[r2SCAN] F_O defect in amorphous InGaZnO4, In–O bond distances of 2.05, 2.06 and 2.12 Å at this oxygen site before the defect is introduced (remark: a learned potential made the glass; not checked against measurements; one site in one model; in a larger cell the conduction band may take its electrons; includes a lasting rearrangement of the glass): transition level ε(-/+) measured down from the CBM = -1.32 eV
[HISS] missing oxygen atom in amorphous In-Ga-Zn oxide with In, Ga and Zn in the atomic ratio 1:1:2, structure 5, 162 atoms per cell (remark: a learned potential made the glass; not checked against measurements): energy separation E_C − E_T for the +2/0 transition between the lowest-energy sites of the two charge states = 0.49 eV
[HSE06] an interstitial O2 molecule in amorphous Ga2O3, at a site beside a void where it rests at charge 0 as a triplet O2 molecule, with O bonded to no metal, and O bonded to no metal (remark: a learned potential made the glass; not checked against measurements, and a related check on crystals missed; one site in one model): transition level ε(2-/0) measured down from the CBM = 0.93 eV, transition level ε(-/0) measured down from the CBM = 0.87 eV, transition level ε(2-/-) measured down from the CBM = 0.98 eV
[HSE06 (relaxed in HSE06)] oxygen vacancy (V_O) in amorphous indium zinc oxide with In:Zn = 2:1, structure 3, 168 atoms per cell (remark: a learned potential made the glass; not checked against measurements; the RPA puts such levels lower in energy; corrected for the glass's own relaxation): energy separation E_C − E_T for the +2/0 transition between the lowest-energy sites of the two charge states = -0.38 eV
[HSE06 (relaxed in HSE06)] oxygen interstitial (O_i) in a-In-Ga-Zn-O with In:Ga:Zn = 3:2:1, at a site where it rests at charge 0 as a peroxide ion, with O bonded to Ga at 1.94 Å, Ga at 2.00 Å, and O bonded to Zn at 1.97 Å, Zn at 2.35 Å (remark: a learned potential made the glass; not checked against measurements, and a related check on crystals missed; one site in one model): transition level ε(-/0) measured down from the CBM = 0.71 eV, transition level ε(2-/-) measured down from the CBM = 1.06 eV, transition level ε(2-/0) measured from the VBM = 1.72 eV, acceptor ionization energy (-/0) = 1.89 eV, transition level ε(2-/-) measured from the VBM = 1.55 eV
[HSE06] STHs (O-O peroxide defect, q = +2) in a-In-Ga-O (In/Ga = 1/5), in the few-Å vicinity of a VBM O atom, initially threefold coordinated (Ga 1.81 Å, Ga 1.98 Å, In 2.07 Å) (remark: a learned potential made the glass; not checked against measurements, and a related check on crystals missed; one site in one model): transition level ε(0/2+) measured down from the CBM = 2.24 eV, transition level ε(0/2+) measured from the VBM = 0.95 eV
[HSE06] missing oxygen atom in amorphous In-Ga-Zn oxide with In, Ga and Zn in the atomic ratio 3:1:1, structure 3, 168 atoms per cell (remark: a learned potential made the glass; not checked against measurements; the RPA puts such levels lower in energy): energy separation E_C − E_T for the +2/0 transition between the lowest-energy sites of the two charge states = -0.24 eV
[DD-PBE0] N on O's site in amorphous In-Zn oxide (In:Zn = 5:1), at an O site originally bonded to Zn at 2.04 Å, In at 2.27 Å, In at 2.32 Å, In at 2.43 Å, In at 2.53 Å (remark: a learned potential made the glass; not checked against measurements, and a related check on crystals missed; one site in one model): transition level ε(-/+) measured down from the CBM = 0.59 eV, transition level ε(-/+) measured from the VBM = 1.94 eV